DFT results

## Ru4LaNaAs4 in P4mm
DFT-r2SCAN results
formation energy per atom: -0.5 eV atom⁻¹

## AlGe in P2/c
DFT-r2SCAN results
formation energy per atom: 0.0 eV atom⁻¹

## GaSc2Fe3O9 in P-3c1
r²SCAN+U results
formation energy per atom: -2.5 eV atom⁻¹

## CdBr2Cl3 in P1, spin-paired calculation
r²SCAN+rVV10 results
formation energy per atom: -0.7 eV atom⁻¹

## RhB in P6_3/mmc
DFT-r2SCAN results
formation energy per atom: -0.4 eV atom⁻¹

## V2Ta4Sr6BaO21 in C2
DFT-r2SCAN results
formation energy per atom: -3.2 eV atom⁻¹

## SrScZrN3 in P21/m
DFT-r2SCAN results
formation energy per atom: -1.7 eV atom⁻¹

## NbSc2O5 in P2_1/c
DFT-r2SCAN results
formation energy per atom: -3.4 eV atom⁻¹

## Mo2Au7Te4 in P-3, spin-paired calculation
r²SCAN+rVV10 results
formation energy per atom: 0.0 eV atom⁻¹

## Pd4Nb3C3 in P3
DFT-r2SCAN results
formation energy per atom: -0.3 eV atom⁻¹

## Sn2SrSe5 in Pccn
r²SCAN+rVV10 results
formation energy per atom: -0.9 eV atom⁻¹

## LuO in P-3m1
DFT-r2SCAN results
formation energy per atom: -3.1 eV atom⁻¹

## MoV2Sr3Ge3 in P2_1/c
DFT-r2SCAN results
formation energy per atom: -0.5 eV atom⁻¹

## MoZr2CuN4 in P1
DFT-r2SCAN results
formation energy per atom: -1.1 eV atom⁻¹

## AgCrVO4 in Pmmn
r²SCAN+U results
formation energy per atom: -1.9 eV atom⁻¹

## IrCo2O4 in Imma
r²SCAN+U results
formation energy per atom: -1.1 eV atom⁻¹

## Pd3Ni2 in P4_132
DFT-r2SCAN results
formation energy per atom: 0.0 eV atom⁻¹

## Sc2Nb3VN6 in P63/mcm
DFT-PBEsol results
formation energy per atom: -1.6 eV atom⁻¹

## Ba2LuO5 in C2/m
DFT-r2SCAN results
formation energy per atom: -2.7 eV atom⁻¹

## MgMnZr2O5N in P31m
r²SCAN+U results
formation energy per atom: -2.9 eV atom⁻¹

## TiGaAuS4 in P-1
r²SCAN+rVV10 results
formation energy per atom: -0.8 eV atom⁻¹

## Mo2O5 in P-1
r²SCAN+U results
formation energy per atom: -1.9 eV atom⁻¹

## TiNiB6N6F6 in P-3
r²SCAN+rVV10 results
formation energy per atom: -2.1 eV atom⁻¹

## Ga9O8 in C2/m
DFT-r2SCAN results
formation energy per atom: -1.5 eV atom⁻¹